{"compound": "CaRu₄Sn₆", "space_group": "I4̄2m, No. 121", "method": "DFT-PBEsol", "theoretical E_g [eV]": 0.00}